Simulation summary

Calculations on CaF2-type CoSi2 with DFT (LDA) yield a density of states within about 0.4 eV of the Fermi level of 0.350 states/eV per atom.

Calculations on NbWSSe3 (P3m1) with GFN1-xTB (tight binding) yield a density of states within about 0.4 eV of the Fermi level of 0.561 states/eV per atom.

Calculations on Mo (Im-3m) with DFT-PBEsol yield a density of states within about 0.4 eV of the Fermi level of 0.655 states/eV per atom.

With r2SCAN+D3(BJ), we obtain for TaW2ZrSeS7 (Pm) a density of states within about 0.4 eV of the Fermi level of 0.405 states/eV per atom and an energy of mixing from TaW2ZrS8 and TaW2ZrSe8 in the Pmm2 structure of 6.869 meV/atom.

Calculations on indium on the platinum site (In_Pt) (4-fold site) in jacutingaite (Pt2HgSe3) (1 in 12) with DFT (LDA) yield a density of states within about 0.4 eV of the Fermi level of 0.201 states/eV per atom.

With DFT-r2SCAN, we obtain for C substituting for N in B2NAs (C2/m) (12.5% C) a density of states within about 0.4 eV of the Fermi level of 0.143 states/eV per atom.

With DFT-r2SCAN, we obtain for Ti6CN5 (P2/m) a density of states within about 0.4 eV of the Fermi level of 0.381 states/eV per atom.

With DFT (LDA), we obtain for phosphorus on the arsenic site (P_As) in Ba-122 (BaFe2As2) (1 in 10) a density of states within about 0.4 eV of the Fermi level of 0.723 states/eV per atom.

Calculations on a neutral vacant selenium site (Va_Se) (next to 2 Nb and 1 W) in NbW2MoSe8 (Pmm2) (24-atom cell) with PBE+D3(BJ) yield a density of states within about 0.4 eV of the Fermi level of 0.194 states/eV per atom.

Calculations on a neutral vacant yttrium site (Va_Y) in YB2C2 (C2/m) (30-atom cell) with DFT-r2SCAN yield a density of states within about 0.4 eV of the Fermi level of 0.096 states/eV per atom.

Calculations on Pt2NiCu9 (P4/mmm) with DFT-PBE (remark: doubtful) yield a density of states within about 0.4 eV of the Fermi level of 0.477 states/eV per atom.

Calculations on Cl substituting for S in TaMoS2Se2 (P-6m2) (1 in 8) with PBE+D3(BJ) yield a density of states within about 0.4 eV of the Fermi level of 0.296 states/eV per atom.

With DFT-r2SCAN, we obtain for gold on the silver site (Au_Ag) in AgAl3 (C2/m) (1 in 9) (remark: doubtful) a density of states within about 0.4 eV of the Fermi level of 0.298 states/eV per atom.

Calculations on Fe2CoNi (Pmmm) with DFT (LDA) yield a density of states within about 0.4 eV of the Fermi level of 1.161 states/eV per atom, a spin polarisation near the Fermi level of -35.79 % and a largest spin moment on one atom of 2.587 μB.

With DFT-PBE, we obtain for SrCu2Ge2 (I4/mmm) a density of states within about 0.4 eV of the Fermi level of 0.333 states/eV per atom.

Calculations on PtTe2 (P-3m1) with r2SCAN+SOC yield a density of states within about 0.4 eV of the Fermi level of 0.350 states/eV per atom.

Calculations on Rh3Si2 (P-3m1) (under -1% of biaxial strain in the (0001) plane) with DFT-PBEsol yield a density of states within about 0.4 eV of the Fermi level of 0.230 states/eV per atom.

Calculations on Mo6AlPt (Pm-3) with DFT-r2SCAN yield a density of states within about 0.4 eV of the Fermi level of 0.614 states/eV per atom.

With GFN1-xTB (tight binding), we obtain for SnGe7 (Pmm2) a density of states within about 0.4 eV of the Fermi level of 0.063 states/eV per atom.

With MS2, we obtain for a neutral vacant tantalum site (Va_Ta) (7-fold site) in Ta3B4 (Immm) (35-atom cell) a density of states within about 0.4 eV of the Fermi level of 0.204 states/eV per atom.

Calculations on a neutral Hf vacancy in HfCo2 (Fd-3m) (24-atom cell) with DFT-PBEsol yield a density of states within about 0.4 eV of the Fermi level of 1.242 states/eV per atom.

With AM05, we obtain for vanadium on the chromium site in CrSi2 (I4/mmm) (1 in 9) (remark: doubtful) a density of states within about 0.4 eV of the Fermi level of 0.234 states/eV per atom.

Calculations on silicon on the aluminum site (Si_Al) in Nb4AlC3 MAX phase (25% Si) with DFT-PBE yield a density of states within about 0.4 eV of the Fermi level of 0.344 states/eV per atom.

Calculations on Pt4Te5S3 (P3m1) with rVV10 yield a density of states within about 0.4 eV of the Fermi level of 0.356 states/eV per atom and an energy of mixing from PtS2 and PtTe2 in the P-3m1 structure of 46.97 meV/atom.